When the (100) surface of CsRbO2 (cesium rubidium oxide) in Imm2 (8.4 Å slab) is calculated with SevenNet-0 (machine-learned potential), the surface energy is 0.29 J/m².
When SnSiC2 in P3m1 is calculated with GGA-PBE, the elastic constant C13 is 55.58 GPa, the elastic constant C33 is 396.8 GPa and the elastic constant C44 is 93.32 GPa.
When a (11-20) film of Ag-Cd compound AgCd (with a thickness of about 8 Å) is calculated with revPBE, the work function is 3.52 eV.
We ran GGA-PBE on a Si_Al center in Hf-Cu-Al compound Hf2CuAl3 in R-3m (sublattice concentration 1/12) and found that its lattice constant a is 5.255 Å, its lattice constant c is 12.42 Å, its mean distance from the doped site to its 6 nearest neighbours is 2.601 Å and its change in volume per atom is -1.035 %.